DFT results

Calculations on an O vacancy near the interface of amorphous La2O3 on amorphous HfO2 (3.2 Å into the amorphous HfO2 from interface 2, at a site bonded to 3 Hf) with DFT-HSE06 (remark: one site in one model; a metastable level; not converged with the cell's size; a lower structure may be missing; this method missed its lab check) yield a thermodynamic charge-state transition energy (+2/+1) measured from the valence band top of amorphous La2O3 of 3.47 eV, a conduction band minimum of amorphous La2O3 minus the (+2/+1) charge transition level of 1.25 eV, a thermodynamic charge-state transition energy (+2/+1) measured from the valence band top of amorphous HfO2 of 4.22 eV and a conduction band minimum of amorphous HfO2 minus the (+2/+1) charge transition level of 1.33 eV. With DFT-HSE06, we obtain for hydrogen interstitial near the heterointerface of an amorphous La2O3 film on amorphous SiO2 (at a depth of 3.0 Å in amorphous La2O3 from interface 2, bonded to 1 La + 1 O for q = +1 and to 3 La for q = -1) (remark: one site in one model; its depth differs with its charge; this method missed its lab check) a thermodynamic charge-state transition energy (+1/-1) measured from the valence band top of amorphous La2O3 of 3.19 eV, a conduction band minimum of amorphous La2O3 minus the (+1/-1) charge transition level of 1.53 eV, a thermodynamic charge-state transition energy (+1/-1) measured from the valence band top of amorphous SiO2 of 5.30 eV and a conduction band minimum of amorphous SiO2 minus the (+1/-1) charge transition level of 2.17 eV.